adsorbate-free Cu(111) surface, ordered monolayer of the alcohol C4H10O (R-OH → RO* + ½ H2, R = butyl), 4.55 molecules/nm², 1 per cell by optB88-vdW on rev-vdW-DF2 geometries (remark: not checked against measurements; noisy by about 0.05 eV) -> bare-surface work function Φ0 5.07 eV